DFT results

bare (-111) surface of monoclinic ZrO2, S atom (in F3S; bonded to 3 F, and to O of the surface) of reacted SF4 (split into F3S (on O and Zr) and F (on Zr)), surface coverage 0.75 nm⁻² | r2SCAN ΔSCF on r2SCAN+rVV10 geometries (remark: its lab check passed, but had no case like this; other products may be lower; less sure, as electrons probably drifted into a level that the hole pulls down) | S 2p3/2 core ionization energy (relative to the vacuum level of the surface with no adsorbate, calibrated using one experimental peak) 174.45 eV